First-principles data

a-SiO2 with an OH site density of 4.1 sites/nm², bis(ethylcyclopentadienyl)ruthenium adsorbed on a full inhibitor layer of (dimethylamino)trimethylsilane (bound by SiMe3(NMe2) + H* → SiC3H9* + C2H7N; 2.8 per nm²), A = 1.45 nm², P = 10 Pa
functional: transition-state theory on ωB97M-V//r2SCAN+rVV10
remark: not checked against measurements; one patch of a glass that a learned potential made; the slab has a lower form; with estimated vibrations
log10 of the equilibrium fractional coverage by the intact molecule, ignoring reactions (250 °C): -7.7